YNiB2 (No. 38)
functional: DFT-r2SCAN
formation energy: -0.4 eV per atom

Cs2TiI2Br4 (I4/mmm)
functional: DFT-r2SCAN
hole mass (harmonic mean over directions): 1.083 m_e
highest zone-centre vibration of the computed cell: 254.0 cm⁻¹

ordered ScTe0.5S0.5 (No. 194)
functional: WC
density of states within about 0.2 eV of the Fermi level: 0.324 states/eV per atom

ordered Hg0.2Zn0.8Se0.8Te0.2 (No. 44)
functional: Stillinger-Weber (force field)
remark: without LO-TO splitting
highest zone-center phonon frequency: 325 cm⁻¹